Calculated properties

HSE gives GaCa3As3 (Pnma) a calculated bandgap of 1.02 eV. r²SCAN+rVV10 predicts that Bi2In2Sr (P6_3/mmc) (nonmagnetic calculation) has a calculated bandgap of 0.00 eV. HSE predicts that Sc4Sr3O9 (R3) has a calculated bandgap of 5.07 eV. r²SCAN gives Cd2SrK2O4 (C2/m) a calculated bandgap of 1.79 eV.